When a surface Ru atom (bonded to 9 Ru, and to Cl and Hf of the adsorbate; level with the adsorbate-free surface's top heavy atom) beside intact adsorbed HfCp2Cl2 on bare (0001)-oriented ruthenium surface (adsorbed at a surface density of 0.99 × 10¹⁴ per cm²) is calculated with r2SCAN ΔSCF on r2SCAN+rVV10 geometries (remark: its lab check passed, but had no case like this; partly dissociated, with a bond stretched by over 18%), the E$_{B}$(Ru 3d5/2) (E$_{F}$ = 0, calibrated to one experimental line) is 279.79 eV, the E$_{B}$(Ru 3d5/2) − E$_{B}$(substrate Ru 3d5/2) is -0.21 eV, the initial-state term of ΔE$_{B}$(Ru 3d5/2) relative to the substrate line is -0.16 eV and the final-state component of the Ru 3d5/2 CLS (referenced to the substrate line) is -0.05 eV.